{"compound": "Ta2Ba4O9", "space_group": "P6_3/m", "method": "r²SCAN", "Froehlich coupling parameter of the electron polaron": 3.82, "electron polaron binding energy Ep [meV]": 201, "polaronic electron mass [m0]": 2.6, "average longitudinal optical (LO) phonon energy [meV]": 50}
{"compound": "Ag2SrTe2", "space_group": "P-3m1", "method": "r2SCAN+rVV10 and r2SCAN", "Froehlich coupling parameter of the electron polaron": 0.496, "electron polaron binding energy Ep [meV]": 9.2, "polaronic electron mass [m0]": 0.15, "αh": 0.847, "Eb (hole polaron) [meV]": 16, "polaron effective mass mp* (holes) [m0]": 0.49}
{"compound": "PbK2O3", "space_group": "Cmc2_1", "method": "r²SCAN", "Froehlich coupling parameter of the electron polaron": 2.25, "electron polaron binding energy Ep [meV]": 103, "polaronic electron mass [m0]": 0.79, "αh": 9.41, "average longitudinal optical (LO) phonon energy [meV]": 45}
{"compound": "Sc3AsO7", "space_group": "C222_1", "method": "r²SCAN", "Froehlich coupling parameter of the electron polaron": 3.14, "electron polaron binding energy Ep [meV]": 251, "polaronic electron mass [m0]": 3.3, "αh": 2.97, "Eb (hole polaron) [meV]": 236, "polaron effective mass mp* (holes) [m0]": 2.8}